Computed values

Task: estimate the HSE06 result for Cd2Ni3Si (R-3m).
Answer: lowest optical phonon at the zone centre (negative if imaginary) 110.9 cm⁻¹

Task: estimate the r2SCAN result for tetragonal Ge4IrNi (P4/mmm, tetragonal).
Answer: lowest optical phonon at the zone centre (negative if imaginary) 98.41 cm⁻¹